{"compound": "melt-quenched amorphous Ge0.4Se0.32S0.28", "method": "r²SCAN+rVV10", "remark": "a learned potential made the glass", "mass density [g/cm^3]": 3.879, "Young's modulus of elasticity [GPa]": 23.4, "average number of nearest neighbors per atom": 2.77, "average distance between bonded atoms [Å]": 2.347, "energy of formation from the elements [eV per atom]": -0.206}
{"compound": "melt-quenched amorphous Hf0.43La0.39Ti0.18O1.8", "method": "r²SCAN with HSE06's shift", "remark": "a learned potential made the glass", "calculated band gap energy by the Tauc method [eV]": 4.64, "refractive index (633 nm)": 2.098}
{"compound": "melt-quenched amorphous Zn0.68Ga0.2In0.12Ox", "method": "r2SCAN meta-GGA", "remark": "a learned potential made the glass", "low-frequency dielectric constant": 12.7}
{"compound": "melt-quenched amorphous aluminum silicon oxynitride (Si/(Al+Si) = 0.5, N/(N+O) = 0.41)", "method": "r2SCAN meta-GGA", "remark": "a learned potential made the glass", "low-frequency dielectric constant": 7.87}
{"compound": "melt-quenched amorphous As0.4P0.15S0.45", "method": "r²SCAN+rVV10", "remark": "a learned potential made the glass", "mass density [g/cm^3]": 3.195, "Young's modulus of elasticity [GPa]": 18.8, "average number of nearest neighbors per atom": 2.55, "average distance between bonded atoms [Å]": 2.296, "energy of formation from the elements [eV per atom]": -0.0266}
{"compound": "amorphous As13Te56S31", "method": "r²SCAN with HSE06's shift", "remark": "a learned potential made the glass; this method failed a lab check: Tauc gap, between like materials", "calculated band gap energy by the Tauc method [eV]": 0.752}
{"compound": "amorphous Hf78Lu22 oxynitride with 50% N", "method": "r²SCAN+rVV10", "remark": "a learned potential made the glass", "mass density [g/cm^3]": 10.02, "Young's modulus of elasticity [GPa]": 154, "average cation coordination number": 5.76, "average distance between bonded atoms [Å]": 2.163, "energy of formation from the elements [eV per atom]": -2.70}
{"compound": "melt-quenched amorphous Ge0.15Si0.15Te0.57Se0.13", "method": "r²SCAN+rVV10", "remark": "a learned potential made the glass", "mass density [g/cm^3]": 4.707, "Young's modulus of elasticity [GPa]": 17.3, "average number of nearest neighbors per atom": 2.62, "average distance between bonded atoms [Å]": 2.556, "energy of formation from the elements [eV per atom]": -0.0339}
{"compound": "melt-quenched amorphous C-Si-H-N (28 at.% Si, 8 at.% H and 7 at.% N, balance C, 2.716 g/cc)", "method": "r²SCAN+rVV10", "remark": "a learned potential made the glass", "Young's modulus of elasticity [GPa]": 273, "average number of nearest neighbors per atom": 3.61, "average distance between bonded atoms [Å]": 1.744, "energy of formation from the elements [eV per atom]": 0.197, "pressure (p) [GPa]": 0.58}
{"compound": "melt-quenched amorphous Ti0.75Pb0.15Bi0.1O1.8", "method": "r²SCAN with HSE06's shift", "remark": "a learned potential made the glass", "calculated band gap energy by the Tauc method [eV]": 3.70, "refractive index (633 nm)": 2.414}
{"compound": "melt-quenched amorphous silicon boron oxynitride (B/(Si+B) = 0.21, N/(N+O) = 0.45)", "method": "r²SCAN with HSE06's shift", "remark": "a learned potential made the glass", "calculated band gap energy by the Tauc method [eV]": 5.35, "refractive index (633 nm)": 1.717}
{"compound": "amorphous Si45La36Al19 oxynitride with 20% N", "method": "a learned potential", "mass density [g/cm^3]": 4.253, "number density [atoms/nm³]": 71.33, "average cation coordination number": 5.178}
{"compound": "amorphous Si65B18P17 oxide", "method": "r2SCAN meta-GGA", "remark": "a learned potential made the glass", "low-frequency dielectric constant": 3.93}
{"compound": "melt-quenched amorphous La0.5Nb0.37Ta0.13O2", "method": "r²SCAN+rVV10", "remark": "a learned potential made the glass", "mass density [g/cm^3]": 6.016, "Young's modulus of elasticity [GPa]": 76.5, "average cation coordination number": 6.58, "average distance between bonded atoms [Å]": 2.278, "energy of formation from the elements [eV per atom]": -3.38}
{"compound": "melt-quenched amorphous silicon zirconium boron oxynitride (Zr/(Si+Zr+B) = 0.16, B/(Si+Zr+B) = 0.08, N/(N+O) = 0.6)", "method": "r2SCAN meta-GGA", "remark": "a learned potential made the glass", "low-frequency dielectric constant": 8.97}
{"compound": "amorphous Sb45In20Ge5S30", "method": "r²SCAN with HSE06's shift", "remark": "a learned potential made the glass", "refractive index (1550 nm)": 4.806}
{"compound": "SiTiOx glass (Si:Ti = 92:8)", "method": "r²SCAN+rVV10", "remark": "a learned potential made the glass", "mass density [g/cm^3]": 2.273, "Young's modulus of elasticity [GPa]": 65.7, "average cation coordination number": 4.03, "average distance between bonded atoms [Å]": 1.637, "energy of formation from the elements [eV per atom]": -2.99}
{"compound": "melt-quenched amorphous Ga0.25Si0.15Se0.32S0.28", "method": "r²SCAN with HSE06's shift", "remark": "a learned potential made the glass", "refractive index (1550 nm)": 2.319}
{"compound": "melt-quenched amorphous As0.22Se0.49S0.29", "method": "r²SCAN+rVV10", "remark": "a learned potential made the glass", "mass density [g/cm^3]": 3.677, "Young's modulus of elasticity [GPa]": 12.0, "average number of nearest neighbors per atom": 2.22, "average distance between bonded atoms [Å]": 2.323, "energy of formation from the elements [eV per atom]": 0.0242}
{"compound": "melt-quenched amorphous Pb0.5Bi0.4Te0.1O1.3", "method": "r²SCAN+rVV10", "remark": "a learned potential made the glass", "mass density [g/cm^3]": 8.149, "Young's modulus of elasticity [GPa]": 32.4, "average cation coordination number": 4.34, "average distance between bonded atoms [Å]": 2.267, "energy of formation from the elements [eV per atom]": -1.23}
{"compound": "amorphous Si50Al38B12 oxynitride with 14% N", "method": "r2SCAN meta-GGA", "remark": "a learned potential made the glass", "low-frequency dielectric constant": 6.11}
{"compound": "amorphous Zr83La17 oxide", "method": "r²SCAN+rVV10", "remark": "a learned potential made the glass", "mass density [g/cm^3]": 5.643, "Young's modulus of elasticity [GPa]": 114, "average cation coordination number": 6.57, "average distance between bonded atoms [Å]": 2.201, "energy of formation from the elements [eV per atom]": -3.69}
{"compound": "amorphous C40B38N16Si6 at 3.247 g/cm³", "method": "r²SCAN with HSE06's shift", "remark": "a learned potential made the glass; this method failed a lab check: refractive index", "refractive index (633 nm)": 3.069}
{"compound": "melt-quenched amorphous Ge0.18As0.27Te0.456S0.093", "method": "HSE06 hybrid DFT", "remark": "a learned potential made the glass", "calculated band gap excluding tail states [eV]": 1.41}
{"compound": "melt-quenched amorphous Zn0.46In0.32Ga0.22Ox", "method": "r2SCAN meta-GGA", "remark": "a learned potential made the glass", "low-frequency dielectric constant": 13.3}
{"compound": "melt-quenched amorphous Al0.37Zn0.25Si0.24B0.14O1.49", "method": "r²SCAN+rVV10", "remark": "a learned potential made the glass", "mass density [g/cm^3]": 3.254, "Young's modulus of elasticity [GPa]": 94.4, "average cation coordination number": 4.14, "average distance between bonded atoms [Å]": 1.771, "energy of formation from the elements [eV per atom]": -2.71}
{"compound": "amorphous Ta50Bi38Ti12 oxide", "method": "r²SCAN+rVV10", "remark": "a learned potential made the glass", "mass density [g/cm^3]": 7.761, "Young's modulus of elasticity [GPa]": 73.9, "average cation coordination number": 5.65, "average distance between bonded atoms [Å]": 2.105, "energy of formation from the elements [eV per atom]": -2.55}
{"compound": "melt-quenched amorphous Si0.57Al0.3K0.13O1.66", "method": "r²SCAN with HSE06's shift", "remark": "a learned potential made the glass", "calculated band gap energy by the Tauc method [eV]": 6.54, "refractive index (633 nm)": 1.501}
{"compound": "melt-quenched amorphous Ge0.36As0.06Se0.49S0.09", "method": "r²SCAN with HSE06's shift", "remark": "a learned potential made the glass", "refractive index (1550 nm)": 2.726}
{"compound": "melt-quenched amorphous silicon aluminum zirconium oxynitride (Al/(Si+Al+Zr) = 0.22, Zr/(Si+Al+Zr) = 0.06, N/(N+O) = 0.69)", "method": "r²SCAN+rVV10", "remark": "a learned potential made the glass", "mass density [g/cm^3]": 3.143, "Young's modulus of elasticity [GPa]": 203, "average cation coordination number": 4.17, "average distance between bonded atoms [Å]": 1.785, "energy of formation from the elements [eV per atom]": -1.70}
{"compound": "melt-quenched amorphous Si–B–C–N (20 at.% Si, 35 at.% B, 30 at.% C and 15 at.% N, 2.971 g/cc)", "method": "r²SCAN+rVV10", "remark": "a learned potential made the glass", "Young's modulus of elasticity [GPa]": 357, "average distance between bonded atoms [Å]": 1.710, "energy of formation from the elements [eV per atom]": -0.0929, "pressure (p) [GPa]": 8.4}
{"compound": "melt-quenched amorphous Zn0.6Ga0.4O1.2", "method": "r²SCAN+rVV10", "remark": "a learned potential made the glass", "mass density [g/cm^3]": 5.311, "Young's modulus of elasticity [GPa]": 94.6, "average cation coordination number": 4.29, "average distance between bonded atoms [Å]": 1.941, "energy of formation from the elements [eV per atom]": -1.75}